DFT results

compound; case; functional; remark; oxygen-17 quadrupolar coupling C_Q [MHz]
amorphous InGaZnO4 (cooled at 3 K/ps); "O atom (bonded to 1 In, 1 Ga and 1 Zn; 3.00 Å from the defect) at an O vacancy holding one H (charge -1; as H on metal; the missing O was bonded to 2 Ga and 2 Zn; nearest metals Zn at 1.3 Å, Zn at 1.6 Å, Ga at 2.3 Å, In at 2.8 Å and Ga at 3.2 Å)"; HSE06 on r2SCAN geometries; "such values missed their lab check; a learned potential made the glass; it may ionize in a larger cell; metals trap two of the electrons, and in HSE06 such forms are almost never as stable as charge +1"; 5.50